First-principles data

According to HSE06, trigonal ZrHf2Se6 (space group P-3m1) has a calculated band gap of 1.00 eV.
At the r2SCAN level, the (001) surface of CsAlSe2 (space group C2/c) shows a surface energy of 0.19 J/m².
At the r2SCAN level, triclinic V2LaSr5O7N3 (space group P-1) shows a density of 5.06 g/cm³, an energy above competing phases of 27 meV/atom and a cohesive energy of 5.73 eV/atom.
At the r²SCAN+U level, BaMgO2 (space group P3121) shows a density of 4.74 g/cm³ and an energy above competing phases of 55 meV/atom.
At the r²SCAN+rVV10 level, orthorhombic In2Sr9As6Te3 (space group Pmmn) shows a volume of 32.2 Å³ per atom.
According to HSE06+D3, monoclinic TlInO4H2 (space group P21/c) has a calculated least direct gap of 1.97 eV, a calculated band gap with spin-orbit coupling of 1.91 eV, a density of 7.71 g/cm³ and an energy above competing phases of 9 meV/atom.
At the r2SCAN level, trigonal Pd23Ba12B (space group P3m1) (element: B) shows a field gradient Vzz at B of 0.74 10²¹ V/m², an asymmetry η of the gradient at B of 0.00, a quadrupole coupling of ¹¹B of 0.72 MHz and a quadrupole resonance frequency of ¹¹B of 0.36 MHz.
At the r²SCAN+rVV10 level, monoclinic CsTeO3F (space group P21/c) shows a net magnetic moment of 0.00 μB per atom.
At the r2SCAN level, orthorhombic ordered Hf0.5Zr0.5O2 (space group Cmmm) shows a shear modulus of 103 GPa and a Young's modulus of 268 GPa.
According to DD-r²SCANH with spin-orbit coupling, rhombohedral Zr2PbBaO6 (space group R3) has a calculated band gap of 5.22 eV.
At the r2SCAN level, the (110) face of tetragonal Ga4Nb2Ca (space group I4/mmm) shows a surface energy of 1.39 J/m².
At the r²SCAN+rVV10 level, orthorhombic ordered GaSb0.25P0.75 (space group Pmn21) shows a net magnetic moment of 0.00 μB per atom.
At the r²SCAN+rVV10 level, tetragonal GaScTeO6 (space group P42nm) shows an electrons' distance to the next band at their edge of 0.81 eV, a holes' least distance to the next band, among the states near their edge of 0.31 eV, a hole mass in the lightest direction of 1.73 mₑ, a hole mass in the heaviest direction of 2.01 mₑ, a distance from the holes' edge to the other spin's of 0.00 eV and a holes' distance to the next band at their edge of 0.70 eV.
At the HSE06 level, triclinic Mo2RuIn17SbO36 (space group P1) shows a calculated band gap of 2.40 eV.
According to r2SCAN, Zn9In(CN2)10 (space group P1) (no spin) has a formation energy of -0.12 eV per atom.
At the r2SCAN level, orthorhombic Al2IrBa (space group Cmcm) shows a volume of 24.0 Å³ per atom.
According to a learned potential, on slabs that it relaxed and DFT didn't, tetragonal ordered Na0.8Li0.2F (space group I4/m) (face: (0 0 1)) has a mean surface energy of the equilibrium shape, from slabs that a learned potential relaxed and DFT didn't of 0.34 J/m², a share of the equilibrium shape on its main form of face, from slabs that a learned potential relaxed and DFT didn't of 66 %, a flatness of the equilibrium shape, from slabs that a learned potential relaxed and DFT didn't of 1.02, an elongation of the equilibrium shape, from slabs that a learned potential relaxed and DFT didn't of 1, a sphericity of the equilibrium shape, from slabs that a learned potential relaxed and DFT didn't of 0.81 and a share of the equilibrium shape on {001}, from slabs that a learned potential relaxed and DFT didn't of 34 %.
According to the study of a defect (r²SCAN+rVV10, along one configuration coordinate), P_S in trigonal Mo4Zr3Hf3N6S8Br4F2 (space group P3) has a room-temperature width of the acceptor's emission band of 0.25 eV and a defect's Huang-Rhys factor of 3.8.
At the r2SCAN level, Sc2GaTe (space group P21/m) shows a shear modulus of 46 GPa and a Young's modulus of 115 GPa.
According to r²SCAN+rVV10, rhombohedral InGeSe (space group R-3m) has a volume of 27.3 Å³ per atom.
According to HSE06, hexagonal ordered WTe1.75Se0.25 (space group P63mc) has a calculated least direct gap of 1.28 eV and a calculated band gap with spin-orbit coupling of 0.99 eV.
According to r2SCAN, LiBaZnInF6 (space group F-43m) has a volume of 13.5 Å³ per atom.
According to r2SCAN, cubic Sr21Ba6O26 (space group Fm-3m) has a formation energy of -2.83 eV per atom.
At the HSE06 level, monoclinic PdCd2La2O7 (space group C2) shows a calculated least direct gap of 2.90 eV and a calculated band gap with spin-orbit coupling of 2.81 eV.